Calculated properties

[r2SCAN] amorphous multicomponent oxide with In, Ga and Zn cations in a mole ratio of 4:1:1, In atom (bonded to 6 O; 3.94 Å from the defect) at an O vacancy holding two H (charge +2; as one H on metal and a hydroxyl; the missing O was bonded to 3 In and 1 Zn; nearest metals Zn at 1.9 Å, In at 2.1 Å, In at 2.2 Å, In at 2.4 Å and In at 3.6 Å) (remark: such values missed their lab check, which had only other elements; a learned potential made the glass): ¹¹⁵In quadrupolar coupling constant C_Q = 146 MHz, asymmetry parameter of the nuclear quadrupole interaction = 0.78
[LAK on r2SCAN geometries] a-InGaO (In:Ga = 1:1), In atom (bonded to 5 O at 2.09 to 2.31 Å), sample 2, generated by quenching, no defect introduced (remark: such values missed their lab check, which had only other elements; a learned potential made the glass): ¹¹⁵In quadrupolar coupling constant C_Q = -221 MHz
[r2SCAN] a-InGaZnO₄ at a low density of 4.75 g/cm³, In atom (bonded to 5 O at 2.03 to 2.40 Å), sample 1, generated by quenching, no defect introduced (remark: such values missed their lab check, which had only other elements; a learned potential made the glass): ¹¹⁵In quadrupolar coupling constant C_Q = 318 MHz, asymmetry parameter of the nuclear quadrupole interaction = 0.36
[r2SCAN] amorphous multicomponent oxide with In, Ga and Zn cations in a mole ratio of 2:2:1, In atom (bonded to 5 O; 3.14 Å from the defect) at interstitial H (charge -1; as H on metal; nearest metals In at 1.8 Å, In at 2.0 Å, Ga at 2.8 Å, In at 3.1 Å and Zn at 3.2 Å) (remark: such values missed their lab check, which had only other elements; a learned potential made the glass; usually not the lowest form at this charge): ¹¹⁵In quadrupolar coupling constant C_Q = 319 MHz, asymmetry parameter of the nuclear quadrupole interaction = 0.55
[LAK on r2SCAN geometries] amorphous In₂O₃ (a-In₂O₃), In atom (bonded to 4 O; to 5 O without the defect; 2.62 Å from the defect) at an O vacancy (charge +2; the missing O was bonded to 3 In; nearest metals In at 2.4 Å, In at 2.6 Å, In at 2.8 Å, In at 3.8 Å and In at 3.9 Å) (remark: such values missed their lab check, which had only other elements; a learned potential made the glass): ¹¹⁵In quadrupolar coupling constant C_Q = 247 MHz
[LAK on r2SCAN geometries] amorphous multicomponent oxide with In, Ga and Zn cations in a mole ratio of 10:1:1, In atom (bonded to 5 O and 1 H; to 5 O without the defect; 1.99 Å from the defect) at an O vacancy holding one H (charge -1; as H on metal; the missing O was bonded to 4 In; nearest metals In at 2.2 Å, In at 2.4 Å, In at 2.5 Å, In at 2.6 Å and In at 2.6 Å) (remark: such values missed their lab check, which had only other elements; a learned potential made the glass; it may ionize in a larger cell; metals trap two of the electrons, and in HSE06 such forms are almost never as stable as charge +1; the sign means little, as η is near 1): ¹¹⁵In quadrupolar coupling constant C_Q = -153 MHz
[LAK on r2SCAN geometries] amorphous multicomponent oxide with In, Ga and Zn cations in a mole ratio of 3:1:2, In atom (bonded to 5 O; to 6 O without the defect; 2.52 Å from the defect) at an O vacancy (charge 0; the missing O was bonded to 2 In and 2 Zn; nearest metals Zn at 1.7 Å, In at 2.0 Å, Zn at 2.3 Å, In at 2.5 Å and In at 3.2 Å) (remark: such values missed their lab check, which had only other elements; a learned potential made the glass; it may ionize in a larger cell; the sign means little, as η is near 1): ¹¹⁵In quadrupolar coupling constant C_Q = 192 MHz
[r2SCAN with semicore states] amorphous multicomponent oxide with In, Ga and Zn cations in a mole ratio of 2:1:2, In atom (bonded to 5 O at 2.09 to 2.22 Å), sample 1, generated by quenching, no defect introduced (remark: such values missed their lab check, which had only other elements; a learned potential made the glass): ¹¹⁵In quadrupolar coupling constant C_Q = 217 MHz
[r2SCAN] amorphous In-Zn oxide (In:Zn = 1:3), In atom (bonded to 5 O and 1 H; to 6 O without the defect; 1.84 Å from the defect) at an O vacancy holding two H (charge 0; as two H on metals; the missing O was bonded to 2 In and 2 Zn; nearest metals Zn at 1.9 Å, Zn at 2.3 Å, In at 2.4 Å, In at 2.6 Å and Zn at 2.7 Å) (remark: such values missed their lab check, which had only other elements; a learned potential made the glass; includes a lasting rearrangement of the glass): ¹¹⁵In quadrupolar coupling constant C_Q = 126 MHz, asymmetry parameter of the nuclear quadrupole interaction = 0.37
[r2SCAN] amorphous multicomponent oxide with In, Ga and Zn cations in a mole ratio of 5:1:3, In atom (with a share of the trapped electrons; neighbours O at 2.11, 2.14, 2.16 and 2.16 Å; nearest metal In at 2.80 Å; 5.32 Å from the defect) at interstitial H (charge -1; as a hydroxyl; nearest metals Ga at 2.4 Å, Ga at 2.6 Å, Zn at 2.6 Å, In at 2.7 Å and In at 2.8 Å) (remark: such values missed their lab check, which had only other elements; a learned potential made the glass; it may ionize in a larger cell; metals trap two of the electrons, and in HSE06 such forms are almost never as stable as charge +1; includes a lasting rearrangement of the glass): ¹¹⁵In quadrupolar coupling constant C_Q = 211 MHz, asymmetry parameter of the nuclear quadrupole interaction = 0.34
[r2SCAN with semicore states] a-InZnO (In:Zn = 1:1), In atom (bonded to 5 O at 2.08 to 2.42 Å), sample 2, generated by quenching, no defect introduced (remark: such values missed their lab check, which had only other elements; a learned potential made the glass): ¹¹⁵In quadrupolar coupling constant C_Q = 174 MHz
[r2SCAN] amorphous multicomponent oxide with In, Ga and Zn cations in a mole ratio of 1:1:2, In atom (bonded to 5 O; 3.90 Å from the defect) at interstitial H (charge +1; as a hydroxyl; nearest metals Zn at 2.5 Å, Zn at 2.6 Å, In at 2.7 Å, In at 2.8 Å and Ga at 2.9 Å) (remark: such values missed their lab check, which had only other elements; a learned potential made the glass; includes a lasting rearrangement of the glass): ¹¹⁵In quadrupolar coupling constant C_Q = 243 MHz, asymmetry parameter of the nuclear quadrupole interaction = 0.63
[LAK on r2SCAN geometries] a-InZnO (In:Zn = 5:1), In atom (bonded to 4 O; to 5 O without the defect; 2.52 Å from the defect) at an O vacancy (charge 0; the missing O was bonded to 3 In; nearest metals In at 1.9 Å, In at 2.5 Å, In at 2.5 Å, In at 3.1 Å and In at 3.3 Å) (remark: such values missed their lab check, which had only other elements; a learned potential made the glass; it may ionize in a larger cell): ¹¹⁵In quadrupolar coupling constant C_Q = 608 MHz
[r2SCAN with semicore states] amorphous multicomponent oxide with In, Ga and Zn cations in a mole ratio of 3:1:1, In atom (bonded to 5 O at 2.07 to 2.26 Å), sample 1, generated by quenching, no defect introduced (remark: such values missed their lab check, which had only other elements; a learned potential made the glass): ¹¹⁵In quadrupolar coupling constant C_Q = 205 MHz
[LAK on r2SCAN geometries] amorphous multicomponent oxide with In, Ga and Zn cations in a mole ratio of 1:2:1, In atom (bonded to 5 O at 2.10 to 2.22 Å), sample 2, generated by quenching, no defect introduced (remark: such values missed their lab check, which had only other elements; a learned potential made the glass): ¹¹⁵In quadrupolar coupling constant C_Q = -187 MHz
[r2SCAN] amorphous In-Ga-Zn oxide (In:Ga:Zn = 1:1:4), In atom (bonded to 6 O; 3.30 Å from the defect) at interstitial H (charge +1; as a hydroxyl; nearest metals Zn at 2.5 Å, In at 2.6 Å, Ga at 2.7 Å, In at 2.8 Å and Zn at 2.9 Å) (remark: such values missed their lab check, which had only other elements; a learned potential made the glass; the sign means little, as η is near 1): ¹¹⁵In quadrupolar coupling constant C_Q = 109 MHz, asymmetry parameter of the nuclear quadrupole interaction = 0.92
[r2SCAN with semicore states] amorphous multicomponent oxide with In, Ga and Zn cations in a mole ratio of 4:2:3, In atom (bonded to 6 O at 2.11 to 2.34 Å), sample 3, generated by quenching, no defect introduced (remark: such values missed their lab check, which had only other elements; a learned potential made the glass): ¹¹⁵In quadrupolar coupling constant C_Q = -255 MHz
[r2SCAN] a-InGaO (In:Ga = 3:1), In atom (bonded to 5 O; 3.19 Å from the defect) at interstitial H (charge +1; as a hydroxyl; nearest metals In at 2.7 Å, In at 2.8 Å, In at 2.8 Å, Ga at 3.0 Å and In at 3.2 Å) (remark: such values missed their lab check, which had only other elements; a learned potential made the glass; includes a lasting rearrangement of the glass): ¹¹⁵In quadrupolar coupling constant C_Q = 152 MHz, asymmetry parameter of the nuclear quadrupole interaction = 0.22
[LAK on r2SCAN geometries] a-InZnO (In:Zn = 2:1), In atom (neighbours O at 2.09, 2.13, 2.20, 2.30 and 2.48 Å; H at 1.84 Å; nearest metal In at 3.18 Å; 1.84 Å from the defect) at an O vacancy holding one H (charge +1; as H on metal; the missing O was bonded to 4 In; nearest metals In at 2.1 Å, In at 2.2 Å, In at 2.6 Å, In at 3.0 Å and In at 3.5 Å) (remark: such values missed their lab check, which had only other elements; a learned potential made the glass): ¹¹⁵In quadrupolar coupling constant C_Q = 350 MHz, asymmetry parameter of the nuclear quadrupole interaction = 0.22
[r2SCAN with semicore states] a-InGaO (In:Ga = 2:1), In atom (bonded to 6 O at 2.14 to 2.45 Å), sample 2, generated by quenching, no defect introduced (remark: such values missed their lab check, which had only other elements; a learned potential made the glass; the sign means little, as η is near 1): ¹¹⁵In quadrupolar coupling constant C_Q = -202 MHz